Calculated properties

Calculations on the gas-phase dissociation Ir(acac)(cod)⁺ → Ir(cod) + acac⁺ (rearranged) (acac: acetylacetonato, cod: 1,5-cyclooctadiene) with ωB97M-V//ωB97X-D3(BJ) (remark: not checked against measurements) yield a dissociation energy at 0 K of 6.70 eV. With transition-state theory on rev-vdW-DF2//r2SCAN+rVV10, we obtain for (ethylcyclopentadienyl)(pyrrolyl)ruthenium adsorbed on clean (001) surface of C54-TiSi₂ (cell footprint 1.57 nm², gas pressure set to 10 Pa) (remark: not checked against measurements; the adsorbed molecule has a nearly broken bond; the slab has a lower form) a log10 of the equilibrium fractional coverage by the intact molecule, ignoring reactions (250 °C) of 0.0.